Simulation summary

[HISS] RbCl₂F (010) surface in #8, 9.2 Å thin film: electron affinity = 2.79 eV
[GGA-PBEsol] Mg12RhIn3 in P4/mmm, Pb substituting for In (site 2 of 2), 1 in 6: substitution energy = 0.01 eV
[BLYP] La₅NS₄ (100) surface in #166, 13.6 Å thin film: work function = 2.38 eV
[HSE06 hybrid DFT] Cs₂KIrH₆ (110) surface in #225, 6.2 Å thin film: theoretical band gap = 2.61 eV
[r²SCAN-L] Zr2O in P-3m1, neutral O vacancy, 27-atom cell: density of states within about 0.4 eV of the Fermi level = 0.450 states/eV per atom
[r2SCAN meta-GGA] MnAuZn₆ in #123, Pd_Au defect, substitution level 1/4: density of states within about 0.4 eV of the Fermi level = 0.279 states/eV per atom, spin polarisation near the Fermi level = -23.18 %, net spin moment of the cell = 14.28 μB, largest spin moment on one atom = 3.699 μB
[GGA-PBEsol] Fe₂Ir (100) surface in #12, 16.7 Å thin film: net magnetic moment = 1.57 μB/atom
[HSE06 hybrid DFT] Nb₁₂Al₁₃Co in #8, two solute atoms near each other: density of states within about 0.4 eV of the Fermi level = 0.431 states/eV per atom
[HSE06 hybrid DFT] ordered Si₀.₅Ge₀.₂₅Sn₀.₂₅ in #164, V_Si⁰ defect (next to 3 Ge and 1 Si), 32-site supercell: theoretical gap between filled and empty levels = 0.116 eV
[GGA-PBEsol] wolframite indium orthoniobate, Lu_Nb defect, with 12.5% lutetium: net spin moment of the cell = 2 μB, largest spin moment on one atom = 0.315 μB
[r²SCAN+D3(BJ)-ATM] B-Nb2O5 in C2/c, Zn substituting for Nb, 1 in 8: net spin moment of the cell = 3 μB, largest spin moment on one atom = 1.218 μB
[optPBE-vdW] RhNi3Si2 in Pmc21: theoretical band gap = 0.00 eV
[HSE06 hybrid DFT] Zr3Co2Ga4 in C2/m, (110) surface, 14.9 Å film: work function = 3.95 eV
[HSE06 hybrid DFT] CaRuAsF (100) surface in #129, 8.1 Å thin film: density of states within about 0.2 eV of the Fermi level = 0.177 states/eV per atom
[r2SCAN meta-GGA] ScCo₂BSi (100) surface in #107, 7.2 Å thin film: work function = 4.34 eV
[mBEEF] Rb₂NaAs in #194, Ge_As defect, substitution level 1/8: theoretical widest gap near the Fermi level = 0.276 eV, theoretical gap between filled and empty levels = 0.276 eV
[GGA-PBEsol] ScAsS (100) surface in #129, 10.9 Å thin film: surface energy = 0.84 J/m2
[HSE06 hybrid DFT] Pt₃PdNi₄ in #99: density of states within about 0.4 eV of the Fermi level = 0.423 states/eV per atom, spin polarisation near the Fermi level = -41.81 %, largest spin moment on one atom = 1.331 μB
[SCAN+rVV10] Pd4Te5S3 in P3m1, neutral Te-on-S antisite (site 3 of 3), 36-atom cell: density of states within about 0.4 eV of the Fermi level = 0.441 states/eV per atom
[GGA-PBEsol] FeRhNi₆ in #123: density of states within about 0.4 eV of the Fermi level = 1.284 states/eV per atom, spin polarisation near the Fermi level = -47.58 %, largest spin moment on one atom = 2.893 μB
[GGA-PBEsol] Ba₂ZnReO₆ in #225, V_Ba⁰ defect, 40-site supercell (remark: doubtful: the moment doesn't fit the electron count, so bands are partly filled on this k-mesh): theoretical widest gap near the Fermi level = 2.050 eV, theoretical gap between filled and empty levels = 0.000 eV
[GGA-PBEsol] Al₂Te₃ (dialuminum tritelluride) in #109, Si_Al defect, substitution level 1/12 (remark: doubtful): net spin moment of the cell = 0.333 μB, largest spin moment on one atom = 0.058 μB
[rVV10] Mo₂ReSnS₈ in #44, W_Mo defect, substitution level 1/4: density of states within about 0.4 eV of the Fermi level = 0.136 states/eV per atom
[TM] ScCuSnS3 in Cmc21, (110) surface, 3.6 Å film (remark: doubtful: it includes the strain energy of another functional's geometry): surface energy = 0.62 J/m2
[TASK] scheelite-type barium molybdate(VI) in #88, Er_Mo defect, substitution level 1/4: net spin moment of the cell = 6 μB, largest spin moment on one atom = 3.048 μB
[DFT-LDA] AgBiTe2 in R-3m, P substituting for Te, 1 in 14: density of states within about 0.4 eV of the Fermi level = 0.340 states/eV per atom
[r2SCAN meta-GGA] brookite (titanium(IV) oxide): formation energy = -3.33 eV/atom; vs experiment: formation enthalpy -941.8 kJ/mol (brookite, 298 K)
[HISS+SOC] RuRh2Pt in I4/mmm, (100) surface, 5.7 Å film: work function = 5.02 eV
[GGA-PBEsol] InGaZnO4 (IGZO) in R3m, No. 160, Er incorporated on the In sublattice, 1 in every 4 substituted: net spin moment of the cell = 3 μB, largest spin moment on one atom = 2.833 μB
[r2SCAN meta-GGA] MgCu₂SiS₄ (100) surface in #121, 5.4 Å thin film: surface energy = 1.00 J/m2
[HSE06 hybrid DFT] SrZnOTe in P63mc, (11-20) surface, 4.2 Å film: surface energy = 0.38 J/m2
[r2SCAN meta-GGA] HgS (mercury(II) sulfide) in #136, (110) surface plane, 12.7 Å thin film: mean distance to the nearest neighbour = 2.497 Å, distance between the film's outermost nuclei = 10.31 Å, shortest distance between two atoms = 2.428 Å